Simulation summary

| Compound | Space group | Method | Mean atomic volume [Å³ per atom] |
|---|---|---|---|
| Hf11Mo | Immm | DFT-HSE06 | 22.1 |